According to r2SCAN ΔSCF on r2SCAN+rVV10 geometries, a Hf atom (in C2H5Cl2HfO2; bonded to 2 O and 2 Cl, and to 2 O of the surface) of the adsorbed product of the step O-HfCl3* + glycol → O-HfCl2(OCH2CH2OH)* + HCl (earlier: HfCl4 binds at O-H and loses Cl as HCl) on α-cristobalite SiO$_{2}$(101) with 4.9 Q³ silanols/nm² (adsorption density 0.61 nm⁻²) (remark: not checked against measurements; the product may have lower forms; less sure for a transition metal in a compound) has a shift in Hf 4f7/2 core ionisation energy relative to hafnium attached to 4 Cl in HfCl$_{4}$ gas of -1.33 eV, a Hf 4f7/2 CLS in the initial-state approximation, relative to Hf bonded to 4 Cl in an isolated HfCl$_{4}$ molecule of -0.75 eV and a final-state relaxation contribution to the Hf 4f7/2 chemical shift from hafnium bonded to 4 chlorine atoms in the free HfCl$_{4}$ molecule of -0.58 eV.
At the HSE06 ΔSCF on r2SCAN+rVV10 geometries level, a surface Hf atom (bonded to 6 O, and to N of the adsorbate; 1.6 Å below the adsorbate-free surface's top heavy atom) beside the adsorbed product of the step O-H* + SiMe2(NMe2)2 → O-SiMe2(NMe2)* + HNMe2 on hydroxylated ($\bar{1}$11) face of monoclinic-phase HfO$_{2}$ bearing 2.3 terminal and 2.3 bridging OH groups per square nanometer (adsorption density 0.76 nm⁻²) (remark: its lab check passed, but had no case like this; the product may have lower forms; less sure for a transition metal in a compound) shows a Hf 4f7/2 CLS relative to the substrate component of 0.22 eV.